{"compound": "PtNi2Ga", "space_group": "I-4m2", "system": "neutral V_Ni center (site 1 of 2), 32 atoms/cell", "method": "r2SCAN", "average displacement of first-nearest-neighbor atoms away from the defect site [angstrom]": -0.019, "largest displacement of a host atom [angstrom]": 0.041}
{"compound": "Na2OsRuF12", "space_group": "C2", "method": "SevenNet-0 (machine-learned potential)", "K0 [GPa]": 13}
{"compound": "K3Ta2BiO9", "space_group": "P-3m1", "method": "LAK", "theoretical maximum bandgap in the neighbourhood of the Fermi energy [eV]": 1.899, "theoretical E_LUMO − E_HOMO [eV]": 1.899}
{"compound": "In4Ga2N5As", "space_group": "P1", "system": "Si substituting for Ga (4-fold site), 1 in 4", "method": "HSE06", "energy of substitution [eV]": 0.0}
{"compound": "double perovskite La2ZnIrO6", "method": "PBEsol", "volume per atom [A^3/atom]": 12}
{"compound": "Fe4Ir(110) slab", "space_group": "I4/m", "system": "13.7 Å thick film", "method": "TM", "average DOS within approximately ±0.2 eV of the Fermi level [states/eV per atom]": 0.949, "spin polarisation near the Fermi level [%]": -2.39, "maximum site-projected spin moment [μ_B]": 2.992}
{"compound": "CrCuAl(110) slab", "space_group": "P4/nmm", "system": "8.3 Å thick film", "method": "HSE06", "theoretical band gap Eg [eV]": 0.0}
{"compound": "Zr2TiMo3N6", "space_group": "P312", "system": "O substituting for N, 1 in 18", "method": "r2SCAN", "remark": "doubtful: the cells may differ in a second way, such as a distortion that only some of them made, so their differences needn't come from the stated change", "unit cell dimension a [angstrom]": 5.088, "lattice parameter c [angstrom]": 5.721, "⟨dNN⟩ (dopant site, 6-fold coordination) [angstrom]": 2.287, "relative variation of the volume per atom [%]": 0.614}
{"compound": "TiGeO4(110) slab", "space_group": "C2/m", "system": "3.5 Å thick film", "method": "PBEsol", "specific surface energy [J m⁻²]": 0.5}
{"compound": "Zr2VSe6", "space_group": "R-3", "method": "HSE12s", "magnetic moment [μB per atom]": 0.2}
{"compound": "InAlN2", "space_group": "Cm", "method": "evGW@r²SCAN", "theoretical maximum bandgap in the neighbourhood of the Fermi energy [eV]": 2.621, "theoretical E_LUMO − E_HOMO [eV]": 2.621, "expt.": "Al0.5In0.5N (alloy, wurtzite, P63mc): optical gap = 2.56 eV (film, sputtered on sapphire, degenerate n-type 10^20-10^21 cm-3, Burstein-Moss shifted)"}
{"compound": "NbRu3Ni2Al4(010) slab", "space_group": "Amm2", "system": "6.3 Å thick film", "method": "PBEsol", "specific surface energy [J m⁻²]": 2.3}
{"compound": "Ni7Sn8", "space_group": "P2/m", "method": "LDA", "average DOS within approximately ±0.4 eV of the Fermi level [states/eV per atom]": 0.440}
{"compound": "La2Co3NiSi4", "space_group": "C222", "system": "Zn_Co center (site 1 of 3), 1 out of 9", "method": "PBEsol", "remark": "doubtful", "M_tot per cell [μ_B]": 4.338}
{"compound": "RbTlZn2Sb2(11-20) slab", "space_group": "P-3m1", "system": "4.5 Å thick film", "method": "HSE06", "CBM depth below vacuum [eV]": 2.8}
{"compound": "Nb2Ge", "space_group": "I4/mcm", "system": "neutral Ge vacancy, 24-atom cell, Nb-rich", "method": "r2SCAN", "formation enthalpy [eV]": 1.5}
{"compound": "NbMo3S3Se5", "space_group": "Cm", "system": "Bi substituting for Se (site 3 of 5), 1 in 10", "method": "r²SCAN+D3(BJ)+SOC", "remark": "doubtful: it includes the strain energy of another functional's geometry", "energy of substitution [eV]": 2.1}
{"compound": "NbNiAs(001) slab", "space_group": "Pnma", "system": "14.4 Å thick film", "method": "HSE06", "remark": "doubtful: it includes the strain energy of another functional's geometry", "specific surface energy [J m⁻²]": 2.0}
{"compound": "Nb2O5", "space_group": "C2/m", "method": "RS-DDH", "remark": "doubtful: a label or description may not fit the structure that was computed", "theoretical band gap Eg [eV]": 4.8, "expt.": "Nb2O5 (orthorhombic, Pbam): band gap = 3.5 eV"}
{"compound": "TaFe2Sn", "space_group": "Fm-3m", "system": "neutral Fe vacancy, 32-atom cell", "method": "PBEsol+DMFT", "remark": "not the ground state", "maximum long-time d-shell magnetic moment in the paramagnetic phase [μ_B]": 0.914, "largest instantaneous d-shell magnetic moment [μ_B]": 1.871}
{"compound": "Ba2CaRuO6", "space_group": "Fm-3m", "method": "MACE-MPA-0 (machine-learned potential)", "remark": "not the ground state", "E_form [eV per atom]": -2.3}
{"compound": "Au2Al(100) slab", "space_group": "Pnma", "system": "6.8 Å thick film", "method": "HSE06", "average DOS within approximately ±0.2 eV of the Fermi level [states/eV per atom]": 0.346}
{"compound": "LaAl2Ge2", "space_group": "P-3m1", "method": "r2SCAN", "average DOS within approximately ±0.4 eV of the Fermi level [states/eV per atom]": 0.349}
{"compound": "HfZrGa6", "space_group": "P4/mmm", "method": "r2SCAN", "unit cell dimension a [angstrom]": 4.064, "lattice parameter c [angstrom]": 8.204}